Simulation summary

bare TiN(100) surface, reaction [C6H6N]* + Mo(NMe2)4 → NMe2* + [C6H6N]Mo(NMe2)3 (Mo(NMe2)4 = tetrakis(dimethylamido)molybdenum) at a full inhibitor layer of aniline (bound by aniline → C6H6N* + ½ H2; 4.5 per nm²), 1.78 nm² slab cell, gas phase at 10 Pa by transition-state theory on r2SCAN+rVV10 (remark: not checked against measurements; from a constrained structure, not a true saddle; with estimated vibrations) → log10 of the fraction of impinging molecules that react at 250 °C -44.6
clean (110) surface of molybdenum, reaction MoOCl4 → MoOCl3* + Cl* at a full inhibitor layer of ethanol (bound by EtOH → C2H5O* + ½ H2; 5.9 per nm²), less one molecule per cell,, 1.54 nm² slab cell, gas phase at 10 Pa by transition-state theory on optB88-vdW//r2SCAN+rVV10 (remark: not checked against measurements; an upper limit; the inhibitors move aside, over an unknown barrier; the reference layer relaxed to a lower form; with estimated vibrations) → log10 of the fraction of impinging molecules that react at 400 °C 0.0
the gas-phase ligand exchange AlH(CH3)2 + BCl3 → AlH(CH3)Cl + BCl2CH3 by transition-state theory with Eckart tunneling on ωB97M-V//ωB97X-D3(BJ) (remark: not checked against measurements; overstated, as the saddle lies below the reactants) → log10 per-collision reaction probability (HPL, 100 °C) -6.5, log10 per-collision reaction probability (HPL, 200 °C) -6.2, log10 per-collision reaction probability (HPL, 300 °C) -6.0, log10 per-collision reaction probability (HPL, 400 °C) -5.9
homogeneous gas-phase protolytic reaction between GeH<sub>4</sub> and N<sub>2</sub>H<sub>4</sub> producing GeH<sub>3</sub>NHNH<sub>2</sub> and H<sub>2</sub> by transition-state theory with Eckart tunneling on ωB97M-V//ωB97X-D3(BJ) (remark: this method missed its lab check on rates) → log10 per-collision reaction probability (HPL, 100 °C) -30.5, log10 per-collision reaction probability (HPL, 200 °C) -24.9, log10 per-collision reaction probability (HPL, 300 °C) -21.1, log10 per-collision reaction probability (HPL, 400 °C) -18.4